Crystal & Symmetry & Case & Theory & Remark & Formation energy [eV per atom] & observed \\
\hline
Mg₃Pb₃S₂Se₄ & P3̄m1, no. 164 & - & r2SCAN & - & -1.0 & - \\
TiCr5In2 & P-4m2 & - & OFR2 & - & 0.3 & - \\
Sc₆SeTe₈ & P3m1, no. 156 & - & LDA & doubtful: it includes the strain energy of another functional's geometry & -1.3 & - \\
LiGaMn2O6 & R3 & spins ferromagnetic & r2SCAN & - & -2.1 & - \\
MgLi5Mn3Ni3 & Imm2 & - & PBEsol & - & 0.3 & - \\
BaMnO₈S₂ & R3̄, no. 148 & - & PBEsol & - & -1.9 & - \\
NbNi₇ & Fm3̄m, no. 225 & - & OFR2 & doubtful: it includes the strain energy of another functional's geometry & -0.1 & - \\
Fe₄IrTi & F4̄3m, no. 216 & - & HSE06 & doubtful: it includes the strain energy of another functional's geometry & -0.1 & - \\
InGaAl2Sb4 & R3m & - & PBEsol & - & -0.1 & - \\
C₇H₈N₄S & P2₁, no. 4 & - & r2SCAN+rVV10 & doubtful: it includes the strain energy of another functional's geometry & -0.1 & - \\
TaN & P-62m & - & TPSS & - & -1.2 & TaN (phase not stated): formation enthalpy -58.2 kcal/mol, or -1.26 eV/atom (298 K) \\
Pb3SnS3Te & Amm2 & - & r2SCAN & - & -0.5 & - \\
AlInO₄Zn & R3m, no. 160 & - & MACE-MPA-0+D3(BJ) (machine-learned potential) & - & -2.2 & - \\
Cd₅Se₃Te₃Zn & P3m1, no. 156 & - & r2SCAN & - & -0.6 & - \\
In₂N₇Sc₂Y₃ & I4/mmm, no. 139 & - & PBEsol & - & -1.3 & - \\
mercury telluride (HgTe) & P6₃/mmc, no. 194 & - & RPA@r2SCAN & doubtful: it includes the strain energy of another functional's geometry & 0.0 & HgTe (F-43m): formation enthalpy -33.9 kJ/mol, or -0.176 eV/atom (298 K) \\
GeO₈Ti₂Zr & Cm, no. 8 & - & MACE-MPA-0+D3(BJ) (machine-learned potential) & - & -2.9 & - \\
Nb₅W₄ & P3̄m1, no. 164 & - & PET-OMat-S (machine-learned potential) & - & 0.0 & - \\
C₂HfSiZr₃ & Cmcm, no. 63 & - & r2SCAN+SOC & doubtful: it includes the strain energy of another functional's geometry & -0.9 & - \\
Al₅Co₄W & P4/mmm, no. 123 & - & HSE06 & doubtful: the cells may be in different spin or electronic states, so their differences needn't come from the stated change & -0.4 & - \\
CdCu₂SnTe₄ & Ama2, no. 40 & - & PBEsol & - & -0.2 & - \\
V2Ru & P-3m1 & - & SevenNet-l3i5 (machine-learned potential) & - & -0.3 & - \\
PtPdNi6Si4 & Pm & - & BEEF-vdW & doubtful: it includes the strain energy of another functional's geometry & -0.5 & - \\
Cd₅Mg₂S₅Se₂ & Cm, no. 8 & - & PET-OMat-S (machine-learned potential) & - & -0.8 & - \\
RbAu2As & Cmcm & - & r2SCAN & - & -0.4 & - \\
Ru₃Ti₂Y & P4/mmm, no. 123 & - & r2SCAN & - & -0.6 & - \\
AlCuHg₂Se₄ & Cm, no. 8 & - & LDA & doubtful: it includes the strain energy of another functional's geometry & -0.3 & - \\
ordered Tl₂Cd₀.₅Hg₀.₅SiS₄ & P4̄2m, no. 111 & - & LDA & doubtful: it includes the strain energy of another functional's geometry & -0.5 & - \\
ordered Mo₀.₂₅W₀.₇₅Te₂ & Cc, no. 9 & - & HSE06+D3(BJ) & doubtful: it includes the strain energy of another functional's geometry & -0.2 & - \\
TlCu7O4 & C2/m & - & SevenNet-l3i5 (machine-learned potential) & doubtful: it relaxed to a cell whose proportions differ from the given one's by over 8% & -0.5 & - \\
AsRhSr & P2₁3, no. 198 & - & WC & - & -0.9 & - \\
SnSe2 & Pa-3 & - & SG4 & doubtful: it includes the strain energy of another functional's geometry & -0.2 & SnSe2 (P-3m1): formation enthalpy -124.7 kJ/mol (298 K) \\